First-principles data

Ti2AlSi2 [#127] by r²SCAN → interband ε2 (0.5 eV) 41, interband ε2 (0.75 eV) 28, interband ε2 (1 eV) 20, interband ε2 (1.25 eV) 17, interband ε2 (1.5 eV) 17, interband ε2 (2 eV) 26
BaSc2Bi2S [#123] by r2SCAN+rVV10 → states at the Fermi level per eV per atom of its element (Ba 5d) 0.24, states at the Fermi level per eV per atom of its element (Sc 3d) 0.70, states at the Fermi level per eV per atom of its element (Bi 6s) 0.021, states at the Fermi level per eV per atom of its element (Bi 6p) 0.20, states at the Fermi level per eV per atom of its element (S 3p) 0.047
Tb2O2Te [I4/mmm] by r²SCAN (remark: 4f levels left out) → energy above hull 0.0 meV/atom, density 8.20 g/cm³, formation energy with spin-orbit coupling -3.271 eV/atom
Sc2NiPt2Zn [Ibam] by r²SCAN → formation energy -0.89 eV per atom